First-principles data

crystal; symmetry; theory; occupation n_4p per Rb atom; occupied Rb 4p band centre relative to the VBM [eV]; occupation n_5s per Sb atom; occupied Sb 5s band centre relative to the VBM [eV]; occupation n_5p per Sb atom; occupation n_3p per S atom
RbCaSbS4; P21/m, monoclinic; r2SCAN+rVV10; 6.0; -10.02; 1.3; -10.60; 2.5; 4.9